| crystal | symmetry | method | work function [eV] |
|---|---|---|---|
| trigonal YAlSi$_2$(01$\bar{1}$2) surface | P$\bar{3}$m1, No. 164 | r2SCAN | 3.7 |
| tetragonal YPd$_5$Tl$_2$(001) surface | I4/mmm, No. 139 | r2SCAN | 3.5 |
| monoclinic ScAg$_3$Hg$_2$(100) surface | C2/m, No. 12 | r2SCAN | 4.3 |
| trigonal Bi$_2$Se(0001) surface | P$\bar{3}$m1, No. 164 | r2SCAN+rVV10 | 5.1 |